Simulation summary

Crystal, Symmetry, Method, Result
InS4Sb, "P2/m, #10", r2SCAN+rVV10, mean In on-site force constant 136 N/m; mean Sb on-site force constant 214 N/m; mean S on-site force constant 120 N/m
alpha-O7Si2Y2, "P-1, #2", DFT-r2SCAN, mean Y on-site force constant 221 N/m; mean Si on-site force constant 735 N/m; mean O on-site force constant 301 N/m
koettigite (Zn3(AsO4)2·8H2O), -, r2SCAN+rVV10, mean Zn on-site force constant 150 N/m; mean H on-site force constant 249 N/m; mean As on-site force constant 782 N/m; mean O on-site force constant 401 N/m
InSe3, "P1, #1", r2SCAN+rVV10, mean In on-site force constant 134 N/m; mean Se on-site force constant 109 N/m